[HSE06 hybrid DFT] Cd2Hg3S5 [R3m], +1.2% uniaxial strain along [1-100]: calculated electronic band gap = 0.91 eV
[r2SCAN meta-GGA] rhombohedral Mg4SnS2Se3 [R-3m]: mass per unit volume = 4.159 g/cm³, average nearest-neighbor distance = 2.710 Å, lattice parameter a = 3.852 Å, unit cell dimension c = 48.19 Å, mean distance d_avg of the 6 nearest atoms from the Mg site = 2.692 Å
[r2SCAN meta-GGA] triclinic In2SnS5 [P1]: me* = 0.30 m_0
[HSE03] tetragonal CeLi2In [P4/mmm]: DOS within ~0.2 eV of EF = 0.537 states/eV per atom, average band velocity magnitude at EF = 5.014 10⁵ m/s
[r2SCAN meta-GGA] tetragonal ZrPtGe2 [P4/nmm], under 8 GPa: volume = 16.5 A^3/atom
[DFT (PBEsol)] wolframite-type MgWO4 [P2/c], +1% biaxial strain in the (001) plane, other dimensions held: me* = 2.18 m_0
[rev-vdW-DF2] tetragonal FeBi2 [I4/mcm], spin spiral with a rotation angle of 90° (remark: doubtful): energy difference E − E(ferromagnetic start) = 116.7 meV per Fe atom
[r2SCAN meta-GGA] monoclinic YPt5 [Cm]: ΔEf = -0.68 eV atom⁻¹
[DFT-LDA] trigonal VTi2S2Se4 [P3m1]: DOS within ~0.2 eV of EF = 0.458 states/eV per atom, spin polarisation near the Fermi level = -33.22 %, max. atomic spin moment ms = 0.678 Bohr magnetons
[HSE06 hybrid DFT] tetragonal CdB2O4 [I4/m], lattice parameters set to MgB2O4 values: me* = 0.58 m_0
[DFT (PBEsol)] trigonal Ru3Ag2Mn7 [P3m1]: total magnetic moment per atom = 0.10 μ_B/atom
[PBEsol+SOC] PrCoC2 [Cc]: DOS within ~0.2 eV of EF = 1.783 states/eV per atom, max. atomic spin moment ms = 1.733 Bohr magnetons, largest magnitude of the atomic orbital moment μL = 1.295 Bohr magnetons
[HSE06 hybrid DFT] tetragonal RuCo2NiAl4 [P4/mmm] (remark: doubtful: it includes the strain energy of another functional's geometry): ΔEf = -0.69 eV atom⁻¹
[r2SCAN+D3(BJ)] orthorhombic GeCl2F3I [Cmce]: mass per unit volume = 3.386 g/cm³, average nearest-neighbor distance = 2.037 Å, lattice parameter a = 6.404 Å, lattice parameter b = 8.397 Å, unit cell dimension c = 23.88 Å, mean distance d_avg of the 3 nearest atoms from the Ge site = 1.691 Å
[HSE06 hybrid DFT] rhombohedral ordered Si0.375Ge0.625 [R3m]: lattice parameter a = 3.947 Å, unit cell dimension c = 38.64 Å, mass per unit volume = 4.275 g/cm³, average nearest-neighbor distance = 2.401 Å, shortest bond length from Ge to its first coordination sphere = 2.404 Å, maximum first-shell bond length around germanium = 2.459 Å
[r2SCAN+rVV10] Ta3VIr2 [Fmm2]: DOS within ~0.2 eV of EF = 0.854 states/eV per atom